Calculated properties

Within LDA, the (100) Ga3SbS4 surface in I4/mmm (13.5 Å thick) (remark: doubtful: it includes the strain energy of another functional's geometry) is found to have a γ_surf of 0.32 J m-2.

Within PBEsol, the (001) cotunnite strontium difluoride surface (7.4 Å thick) is found to have a γ_surf of 0.52 J m-2. As measured, SrF2 (fluorite, Fm-3m) has a surface energy of 0.42 J/m² (controlled cleavage).

the (11-20) WC-type molybdenum mononitride surface in P-6m2 (10.0 Å thick) was studied in PBE (remark: doubtful: it includes the strain energy of another functional's geometry), where its γ_surf equals 1.84 J m-2.

Within r2SCAN+rVV10, the (100) SnSi2CGe2 surface in Imm2 (7.5 Å thick) (remark: doubtful: it includes the strain energy of another functional's geometry) is found to have a γ_surf of 1.44 J m-2.

Within vdW-DF2, the (010) PdSeS surface in P2_1/c (5.7 Å thick) (remark: doubtful: it includes the strain energy of another functional's geometry) is found to have a γ_surf of 0.47 J m-2.

The (110) surface of orthorhombic tridymite (SiO2) in C2221 (4.4 Å film) was studied in PBE, where its γ_surf equals 0.51 J m-2. In experiments on SiO2 (amorphous, fused silica), the mean surface energy is 0.3 J/m² (approximate, solid-vapour).

The (100) surface plane of ZrTiO4 (zirconium titanate) in Pmma (9.7 Å thick) was studied in PBEsol, where its γ_surf equals 0.86 J m-2.

The (11-20) surface of KTlBr2 in P-3m1 (9.0 Å film) was studied in PBE (remark: doubtful: it includes the strain energy of another functional's geometry), where its γ_surf equals 0.20 J m-2.

Within PBE, the (100) Ti5C2N3 surface in C2/m (13.1 Å thick) is found to have a γ_surf of 3.83 J m-2.

the (010) MoWSi4 surface in Cmmm (7.8 Å thick) was studied in PBEsol, where its γ_surf equals 2.66 J m-2.

the (010) Cu3Pt surface in C2/m (4.1 Å thick) was studied in PBEsol, where its γ_surf equals 2.08 J m-2.

the (110) CoOsSb4 surface in P2/m (8.5 Å thick) was studied in LDA, where its γ_surf equals 1.16 J m-2.

Within PBEsol, the (11-20) Sn2CGe surface in R3m (5.9 Å thick) is found to have a γ_surf of 0.42 J m-2.

The (001) surface of Ti2NbCN2 in Immm (9.1 Å film) was studied in SevenNet-l3i5 (machine-learned potential), where its γ_surf equals 2.07 J m-2.

Within SevenNet-0+D3(BJ) (machine-learned potential), the (101) WLi4O4 surface in I4/m (5.8 Å thick) is found to have a γ_surf of 0.62 J m-2.

Within LDA, the (100) MoTiSi2 surface in Imm2 (7.7 Å thick) (remark: doubtful: it includes the strain energy of another functional's geometry) is found to have a γ_surf of 2.38 J m-2.

The (010) surface of GeSnO4 in Cmmm (9.8 Å film) was studied in PBE (remark: doubtful: it includes the strain energy of another functional's geometry), where its γ_surf equals 1.03 J m-2.

Within PBE+D3(BJ), the (010) surface of Al6As5P in Cm (18.1 Å film) (remark: doubtful: it includes the strain energy of another functional's geometry) is found to have a γ_surf of 0.99 J m-2.

the (010) InNi2YLu surface in Amm2 (5.7 Å thick) was studied in PBEsol, where its γ_surf equals 1.53 J m-2.

The (10-11) surface of AgIn2 in P-3m1 (5.4 Å film) was studied in MACE-MPA-0 (machine-learned potential), where its γ_surf equals 0.46 J m-2.

Within LDA, the (100) surface of Hf4AgCu in C2/m (5.7 Å film) (remark: doubtful: it includes the strain energy of another functional's geometry) is found to have a γ_surf of 3.16 J m-2.

The (11-20) surface of AlBAs2 in R3m (16.7 Å film) was studied in SevenNet-l3i5 (machine-learned potential), where its γ_surf equals 0.36 J m-2.

Within PBE, the (10-10) HfScSi surface in P6_3/mmc (4.0 Å thick) (remark: doubtful: it includes the strain energy of another functional's geometry) is found to have a γ_surf of 1.47 J m-2.

the (001) NbTa2Si6 surface in C222 (19.7 Å thick) was studied in PBE (remark: doubtful: it includes the strain energy of another functional's geometry), where its γ_surf equals 2.35 J m-2.

the (100) RbCsO2 surface in Imm2 (6.3 Å thick) was studied in PBE+D4 (remark: doubtful: it includes the strain energy of another functional's geometry), where its γ_surf equals 0.44 J m-2.

Within PBE, the (10-10) Al5Mo surface in P6_322 (12.8 Å thick) is found to have a γ_surf of 1.89 J m-2.

Within PW91, the (11-20) surface of Li2TaSbO6 in R-3 (5.2 Å film) (remark: doubtful: it includes the strain energy of another functional's geometry) is found to have a γ_surf of 0.93 J m-2.

Within LDA, the (100) orthorhombic cobalt monophosphide surface (5.0 Å thick) (remark: doubtful: it includes the strain energy of another functional's geometry) is found to have a γ_surf of 2.81 J m-2.

Within PBEsol, the (010) surface of ZnSiS3 in Cc (16.7 Å film) is found to have a γ_surf of 0.51 J m-2.

Within MACE-MPA-0 (machine-learned potential), the (111) γ′-Ni3Ti surface (6.2 Å thick) is found to have a γ_surf of 1.91 J m-2.

The (100) surface of HfO2 in P42/nmc (7.2 Å film) was studied in revPBE, where its γ_surf equals 0.86 J m-2.

The (100) surface plane of TiSi (titanium monosilicide) in Cmmm (7.2 Å thick) was studied in PBEsol, where its γ_surf equals 1.75 J m-2.